Formula & Symmetry & Theory & net spin moment [Bohr magnetons per atom] \\
\hline
cubic CeAu₂Mg & Fm-3m & TASK & 0.3 \\